Calculated properties

formula  system  functional  remark  result
clean W(110)  methoxo(methyl)bis(methylcyclopentadienyl)hafnium adsorbed on a full inhibitor layer of (dimethylamino)trimethylsilane (bound by SiMe3(NMe2) → SiC5H14N* + ½ H2; 2.0 per nm²), less one molecule per cell,, 1.48 nm² cell  transition-state theory on optB88-vdW//r2SCAN+rVV10  not checked against measurements; with estimated vibrations  Arrhenius activation energy for molecular desorption (250 °C) 1.77 eV; decadic logarithm of the molecular desorption rate constant in s⁻¹ at 150 °C 1.0; decadic logarithm of the molecular desorption rate constant in s⁻¹ at 250 °C 5.1; decadic logarithm of the molecular desorption rate constant in s⁻¹ at 350 °C 7.8
gaseous Co(NH2)(CO)2  -  ωB97M-V//ωB97X-D3(BJ)  a ground state's spin is unsure  ground-state spin multiplicity (2S+1) 3